HSE06 gives CaIrO4 [P21/c] (remark: doubtful: it includes the strain energy of another functional's geometry) a formation enthalpy of -1.30 eV/atom.

HSE06 gives the point defect Mg_Sc in ordered Sc0.25In0.5Al0.25N [Amm2] (1/4 substitution) (remark: doubtful: it includes the strain energy of another functional's geometry) an energy of substitution of 4.27 eV.

r2SCAN+rVV10 predicts that a (110)-oriented AuNiSb surface [F-43m] (4.2 Å slab) has a vacuum work function of 4.77 eV.

revTPSS gives a (11-20)-oriented wurtzite AlP surface [P63mc] (3.9 Å slab) an electron affinity χ of 3.68 eV.

HSE06 gives the point defect V_Si (q = 0) in Mg2N4SiTi [Pmn21] (supercell of 32 atoms) a calculated largest spacing between adjacent energy levels near the Fermi level of 1.777 eV, a calculated HOMO-LUMO energy gap ΔE_HL of 0.867 eV, a net spin magnetization integrated over the cell of 4 μ_B and a maximum spin magnetic moment on a single atom of 0.657 μ_B.

MS0 predicts that S8Se2Sn3Ti2 [P3m1] has a calculated largest spacing between adjacent energy levels near the Fermi level of 0.307 eV and a calculated HOMO-LUMO energy gap ΔE_HL of 0.307 eV.

HISS gives the point defect Pd_Cu (q = 0) in CuPdSn4 [Fmmm] (supercell of 24 atoms) an electronic DOS in a window of about ±0.4 eV centered on the Fermi energy of 0.330 states/eV per atom.

r2SCAN+rVV10 predicts that a (110)-oriented AlCo2SbTa2 surface [I-42d] (6.1 Å slab) (remark: doubtful: it includes the strain energy of another functional's geometry) has an E_surf of 2.75 J m⁻².

HSE12s gives AuFe2Ga4PtRh8 [I4/mmm] (remark: doubtful: it relaxed to a cell whose proportions differ from the given one's by over 8%) a calculated band gap of 0.00 eV.

r2SCAN+SOC gives a (110)-oriented AgHfZr surface [I4mm] (4.5 Å slab) a vacuum work function of 3.86 eV.

MS-PBEl predicts that Hf3PdCu2Zn3 [P-62m] (remark: doubtful: it includes the strain energy of another functional's geometry) has a formation enthalpy of -0.35 eV/atom.

HSE06 gives a (10-10)-oriented Al2B6Mg surface [P6/mmm] (18.2 Å slab) a calculated band gap of 0.00 eV.

HSE06 predicts that a (11-20)-oriented Al2As5BIn2 surface [R3m] (6.0 Å slab) has a calculated band gap of 0.66 eV.

HSE06 gives Cl4MoO [I4] a calculated band gap of 2.21 eV.

PBEsol+D3(BJ) predicts that a neutral Se-on-Sn antisite (next to 5 S and 1 Se) in a sheet of Sn3S4Se2 (27-atom cell, from the pure elements) (remark: doubtful: it includes the strain energy of another functional's geometry) has a formation enthalpy of 2.10 eV.

MACE-MPA-0 (machine-learned potential) predicts that the point defect In_Ge (4-fold site) in Au4Ge3MgSr2 [C222] (1/9 substitution) has an energy of substitution of -0.13 eV.

vdW-DF-cx predicts that the point defect Cl_B in BNi2Pd [Cmcm] (1/6 substitution) (remark: doubtful: it includes the strain energy of another functional's geometry) has an energy of substitution of 2.51 eV.

r2SCAN predicts that Hf3InRh4 [C2/m] has an electronic DOS in a window of about ±0.4 eV centered on the Fermi energy of 0.635 states/eV per atom.

BEEF-vdW gives the point defect Ti_Ta in Ni5Ta [Cmmm] (1/6 substitution) an electronic DOS in a window of about ±0.4 eV centered on the Fermi energy of 0.911 states/eV per atom.

HSE06 gives ordered BaMg0.25Zn0.75Ge [Imm2] an electronic DOS in a window of about ±0.4 eV centered on the Fermi energy of 0.173 states/eV per atom.

HSE06 predicts that ordered In0.25Ga0.75P0.5As0.5 [Cm] has a mass per unit volume of 4.870 g cm⁻³, a mean NN distance of 2.421 Å, a unit cell dimension a of 13.19 Å, a b of 7.987 Å, a unit cell dimension c of 9.564 Å and an angle between the a and c axes of the conventional cell of 133.5 deg.

PBEsol gives the (0001) surface of TaSn2 [P6422] (7.4 Å film) an electronic DOS in a window of about ±0.2 eV centered on the Fermi energy of 1.140 states/eV per atom.

HSE06 predicts that a (110)-oriented Co5Mn3Ni2 surface [P4/mmm] (6.9 Å slab) (remark: not the ground state) has an electronic DOS in a window of about ±0.2 eV centered on the Fermi energy of 0.228 states/eV per atom, a spin polarization near E_F of 13.55 % and a maximum spin magnetic moment on a single atom of 4.241 μ_B.

optB88-vdW gives the point defect Ta_Ti in BiMoTi2 [P4/mmm] (1/16 substitution) an electronic DOS in a window of about ±0.4 eV centered on the Fermi energy of 0.771 states/eV per atom.